First-principles data

| crystal | symmetry | case | method | elastic Debye temperature θD [K] |
|---|---|---|---|---|
| LaCoInGaBi | #47 | 1/1 superlattice | r2SCAN meta-GGA | 223.1 |